Computed values

HSE predicts that N on O's site next to N on O's site in theta-Al2O3 (space group C2/m) has a transition level above valence band (+3/+2) of 1.01 eV, a transition level below conduction band (+3/+2) of 5.56 eV, a transition level above valence band (+2/0) of 1.55 eV, a transition level below conduction band (+2/0) of 5.02 eV, a transition level above valence band (0/-2) of 3.96 eV and a transition level below conduction band (0/-2) of 2.61 eV.
PBE0 gives the N-N pair (N_i–N_i) in monoclinic hafnia (remark: N_i–N_i(+6) may not be converged) a transition level above valence band (+6/+4) of 0.69 eV.
HSE predicts that a missing N atom (VN) in triclinic C11H10Cu2I2N2S (space group No. 2) (site 2i at 0.13 0.42 0.38) has a transition level above valence band (0/-1) of 1.56 eV and a transition level below conduction band (0/-1) of 1.22 eV.
r2SCAN+rVV10 with HSE06 band edges gives Mg incorporated on the Cu sublattice (MgCu) in monoclinic Cu2HgSiTe2Se2 (space group No. 5) a transition level above valence band (+1/0) of 0.83 eV and a transition level below conduction band (+1/0) of 0.01 eV.
r2SCAN with HSE06 band edges predicts that As incorporated on the S sublattice (AsS) in tetragonal BiGa2S4 (space group No. 126) has a transition level above valence band (0/-1) of 0.95 eV and a transition level below conduction band (0/-1) of 2.35 eV.
HSE predicts that P incorporated on the S sublattice (PS) in zinc-blende beryllium sulfide has a transition level above valence band (+1/0) of 0.44 eV, a transition level below conduction band (+1/0) of 3.65 eV, a transition level above valence band (0/-1) of 1.39 eV and a transition level below conduction band (0/-1) of 2.70 eV.
HSE gives N on Al's site in InAlN2 (space group Pna21) a transition level above valence band (+2/+1) of 0.97 eV, a transition level below conduction band (+2/+1) of 1.81 eV, a transition level above valence band (+1/0) of 2.52 eV and a transition level below conduction band (+1/0) of 0.26 eV.
r2SCAN with HSE06 band edges gives interstitial O in Bi14O16(SeO4)5 (space group C2) (remark: further charges may be stable) a transition level above valence band (+1/0) of 0.98 eV, a transition level below conduction band (+1/0) of 2.88 eV, a transition level above valence band (0/-2) of 1.52 eV and a transition level below conduction band (0/-2) of 2.34 eV.
HSE gives a H interstitial defect (H_i) in hexagonal AgCuAl2O4 (space group No. 187) a transition level above valence band (+1/0) of 0.75 eV, a transition level below conduction band (+1/0) of 1.59 eV, a transition level above valence band (0/-1) of 1.89 eV and a transition level below conduction band (0/-1) of 0.45 eV.
r2SCAN+rVV10 with HSE06 band edges gives La incorporated on the Sr sublattice (LaSr) in hexagonal Ba3Sr3Sb2N2 (space group No. 194) a transition level above valence band (+1/0) of 1.34 eV and a transition level below conduction band (+1/0) of 0.01 eV.
HSE predicts that As incorporated on the Sn sublattice (AsSn) in tetragonal Nb2NiRuSn2 (space group No. 122) (remark: further charges may be stable) has a transition level above valence band (+1/0) of 0.57 eV and a transition level below conduction band (+1/0) of 0.00 eV.
DD-RSH-CAM predicts that Ga incorporated on the Ge sublattice (GaGe) in trigonal Ge3TeSe2 (space group No. 156) (site 1c at 2/3 1/3 0.68) has a transition level above valence band (0/-1) of 0.00 eV and a transition level below conduction band (0/-1) of 0.55 eV.
r2SCAN with HSE06 band edges gives a missing Sc atom (VSc) in half-Heusler ScNiSb (remark: further charges may be stable) a transition level above valence band (-1/-2) of 0.02 eV, a transition level below conduction band (-1/-2) of 0.37 eV, a transition level above valence band (-2/-3) of 0.15 eV and a transition level below conduction band (-2/-3) of 0.24 eV.
r2SCAN with HSE06 band edges gives Mg on Al's site in Sr6ScAl(BO3)6 (space group R-3) (remark: further charges may be stable) a transition level above valence band (0/-1) of 1.40 eV and a transition level below conduction band (0/-1) of 5.49 eV.
HSE predicts that C incorporated on the O sublattice (CO) in tetragonal Ag5(PO4)Se (space group No. 129) has a transition level above valence band (+1/0) of 0.01 eV, a transition level below conduction band (+1/0) of 1.34 eV, a transition level above valence band (0/-1) of 1.25 eV and a transition level below conduction band (0/-1) of 0.10 eV.
HSE gives N incorporated on the Te sublattice (NTe) in orthorhombic BaY2Te4 (space group No. 62) (site 4c at 0.09 0.25 0.58) a transition level above valence band (0/-1) of 0.03 eV and a transition level below conduction band (0/-1) of 1.38 eV.
HSE gives a missing Zn atom (VZn) in rhombohedral RbZn2(BO3)Cl2 (space group No. 155) a transition level above valence band (0/-2) of 2.26 eV and a transition level below conduction band (0/-2) of 3.35 eV.
r2SCAN with HSE06 band edges predicts that a missing O atom (VO) in rhombohedral CoBO3 (space group No. 167) has a transition level above valence band (+2/+1) of 0.36 eV, a transition level below conduction band (+2/+1) of 2.90 eV, a transition level above valence band (+1/0) of 2.35 eV, a transition level below conduction band (+1/0) of 0.91 eV, a transition level above valence band (0/-1) of 2.37 eV and a transition level below conduction band (0/-1) of 0.90 eV.
DD-RSH-CAM gives a missing O atom (VO) in trigonal AlSnSbO6 (space group No. 163) (remark: further charges may be stable) a transition level above valence band (+2/+1) of 3.42 eV, a transition level below conduction band (+2/+1) of 1.56 eV, a transition level above valence band (+1/0) of 3.52 eV and a transition level below conduction band (+1/0) of 1.46 eV.
HSE predicts that Zr on Dy's site in Dy2O3 (space group P-3m1) (remark: 4f levels left out) has a transition level above valence band (+1/0) of 5.08 eV, a transition level below conduction band (+1/0) of 0.67 eV, a transition level above valence band (0/-1) of 5.18 eV and a transition level below conduction band (0/-1) of 0.57 eV.
r²SCAN gives Zn on Al's site next to a vacancy of Al in wurtzite AlN (space group P63mc) (remark: Zn_Al–v_Al(-4) may not be converged; Zn_Al–v_Al can rearrange into a lower defect) a transition level above valence band (-3/-4) of 3.01 eV.
HSE gives Ga incorporated on the Ge sublattice (GaGe) in beta-germanium nitride a transition level above valence band (0/-1) of 0.84 eV and a transition level below conduction band (0/-1) of 2.86 eV.
r2SCAN+rVV10 with HSE06 band edges gives F incorporated on the Te sublattice (FTe) in monoclinic GaAlTe3 (space group No. 9) (site 4a at 0.4 0.08 0.65) (remark: further charges may be stable) a transition level above valence band (+1/-1) of 0.63 eV and a transition level below conduction band (+1/-1) of 0.77 eV.
r2SCAN with HSE06 band edges predicts that a missing In atom (VIn) in rhombohedral In6TeO12 (space group No. 148) (remark: further charges may be stable) has a transition level above valence band (0/-2) of 1.89 eV, a transition level below conduction band (0/-2) of 0.98 eV, a transition level above valence band (-2/-3) of 1.93 eV and a transition level below conduction band (-2/-3) of 0.95 eV.